diamond (C), (110) slab, hydrogen-terminated film, 3.8 Å thick by r2SCAN+rVV10 -> theoretical smallest direct gap 3.169 eV [lab value: bulk C (diamond, Fd-3m): smallest direct gap 7.02 eV (single crystal, 295 K, type IIb, optical)]